Q: What does PBE give for fcc Mo (remark: doubtful: the cell is unstable against strain in DFT)?
A: The elastic constant C11 is 114.0 GPa, the elastic constant C12 is 308.8 GPa and the elastic constant C44 is -13.97 GPa.

Q: What does MACE-MPA-0 (machine-learned potential) give for TiWO4 in Cmmm (+1% uniaxial strain along [001]) (remark: doubtful: it relaxed to a cell whose proportions differ from the given one's by over 8%)?
A: The volume is 12 Å³ per atom.